Computed values

LiB in P63/mmc; r²SCAN; mean Bader basin volume (Li) 3.6 Å³; mean Bader basin volume (B) 18.1 Å³
Cu3 Ge4 Pt1 Y2 in P-4m2, No. 115; r²SCAN; width of hyperbolic range 0.00 eV; mean interband ε2 from 800 to 2500 nm 35
Pd1 Tl2 in I4/mcm, No. 140; r²SCAN; calculated band gap with spin-orbit coupling 0.00 eV; vs measured: band gap = 0 eV (C16, a metal, no gap)
Zr4Co4Si7 in I4/mmm; r²SCAN; reflectance (450 nm) 45 %; reflectance (550 nm) 45 %; reflectance (633 nm) 46 %; reflectance (650 nm) 47 %